formula  symmetry  functional  result  measured
NaAuO2  Cmcm  HSE06  high-frequency dielectric constant ε∞ 3.81; refraction index 1.95; double refraction 0.741; R (below Eg) 0.104; electronic polarisability 6.78 Å³ per formula unit  -
Ag2Hf(PO4)2  P-3  r2SCAN  high-frequency dielectric constant ε∞ 3.12; lattice contribution to the static dielectric constant 9.01; refraction index 1.77; double refraction 0.007; R (below Eg) 0.077; electronic polarisability 18.2 Å³ per formula unit  -
BiTiTaO6  P-31c  HSE06  high-frequency dielectric constant ε∞ 5.33; refraction index 2.31; double refraction 0.091; R (below Eg) 0.156; electronic polarisability 16.4 Å³ per formula unit  -
Al2AsP  P-4m2  r2SCAN  high-frequency dielectric constant ε∞ 7.75; lattice contribution to the static dielectric constant 2.10; refraction index 2.78; double refraction 0.003; R (below Eg) 0.222; electronic polarisability 14.3 Å³ per formula unit  -
sodalite-type Li4Al3Si3O12Cl  -  r2SCAN  high-frequency dielectric constant ε∞ 2.36; lattice contribution to the static dielectric constant 2.73; refraction index 1.54; double refraction 0.000; R (below Eg) 0.045; electronic polarisability 22.3 Å³ per formula unit  -
CoCr(BO3)2  R-3  HSE06  high-frequency dielectric constant ε∞ 4.55; refraction index 2.13; double refraction 0.102; R (below Eg) 0.131; electronic polarisability 10.7 Å³ per formula unit  -
RbAsO2  Pbcm  HSE06  high-frequency dielectric constant ε∞ 2.88; refraction index 1.70; double refraction 0.164; R (below Eg) 0.067; electronic polarisability 7.32 Å³ per formula unit  -
BaIn2O4  P21/c  r2SCAN  high-frequency dielectric constant ε∞ 4.36; lattice contribution to the static dielectric constant 17.4; refraction index 2.09; double refraction 0.019; R (below Eg) 0.124; electronic polarisability 13.1 Å³ per formula unit  -
Sr3InRhO6  R-3c  HSE06  high-frequency dielectric constant ε∞ 4.19; refraction index 2.05; double refraction 0.205; R (below Eg) 0.118; electronic polarisability 18.8 Å³ per formula unit  -
tetragonal LaOCl  P4/nmm  HSE06  high-frequency dielectric constant ε∞ 3.87; refraction index 1.97; double refraction 0.050; R (below Eg) 0.106; electronic polarisability 6.88 Å³ per formula unit  -
ZnTe (zinc telluride)  F-43m  HSE06  high-frequency dielectric constant ε∞ 7.33; refraction index 2.71; double refraction 0.000; R (below Eg) 0.212; electronic polarisability 9.11 Å³ per formula unit  electronic permittivity 7.3 (cubic, 300 K), refractive index 3.06 (zincblende, single crystal, at 589 nm, 298 K)
KBe2(BO3)F2  R32  HSE06  high-frequency dielectric constant ε∞ 2.11; refraction index 1.45; double refraction 0.082; R (below Eg) 0.034; electronic polarisability 6.77 Å³ per formula unit  refractive index 1.41 (at 400 nm, along c), size of the birefringence 0.08 (single crystal, at 200 nm)
Na6Pb3P4S16  R3m  HSE06  high-frequency dielectric constant ε∞ 4.92; refraction index 2.22; double refraction 0.103; R (below Eg) 0.143; electronic polarisability 92.0 Å³ per formula unit  -
Zn4B6O12Te  I-43m  r2SCAN  high-frequency dielectric constant ε∞ 3.50; lattice contribution to the static dielectric constant 4.62; refraction index 1.87; double refraction 0.000; R (below Eg) 0.092; electronic polarisability 25.3 Å³ per formula unit  -
Rb2PtAs2  Cmcm  r²SCAN and r²SCAN+rVV10  high-frequency dielectric constant ε∞ 7.44; lattice contribution to the static dielectric constant 3.93; refraction index 2.73; double refraction 0.782; R (below Eg) 0.215; electronic polarisability 24.3 Å³ per formula unit  -
Mg3SeS2  Immm  r2SCAN  high-frequency dielectric constant ε∞ 5.18; lattice contribution to the static dielectric constant 11.0; refraction index 2.28; double refraction 0.003; R (below Eg) 0.152; electronic polarisability 15.5 Å³ per formula unit  -